DFT results

Within DFT-PBEsol, YbPd₂Pb₂ (I4/mmm) (at p = 4.5 GPa) is found to have an atomic volume of 22.9 Å^3/atom.